- gaseous La(NMe2)2(OH), name: bis(dimethylamido)(hydroxo)lanthanum: ωB97M-V//ωB97X-D3(BJ) energy change on structural relaxation of the cation after vertical ionization -0.75 eV, negative-ion energy change on relaxing from the neutral's geometry -0.13 eV
- gaseous MgPh2, name: diphenylmagnesium: ωB97M-V//ωB97X-D3(BJ) energy change on structural relaxation of the cation after vertical ionization -0.78 eV
- gaseous MgCp(tBu), name: (tert-butyl)(cyclopentadienyl)magnesium: ωB97M-V//ωB97X-D3(BJ) energy change on structural relaxation of the cation after vertical ionization -0.74 eV
- gaseous CoH(iPr-amd), name: (N,N'-diisopropylacetamidinato)hydridocobalt: ωB97M-V//ωB97X-D3(BJ) (remark: a ground state's spin is unsure; not a one-electron transition, so may not be a spectrum's first strong band) energy change on structural relaxation of the cation after vertical ionization -0.21 eV